{"formula": "TlTmS2 (thallium thulium sulfide)", "sg": "R-3m", "xc": "a thermal average over PBEsol's bands (fitted to HSE06's)", "holes' conductivity mass on HSE06's bands [mₑ]": 0.339}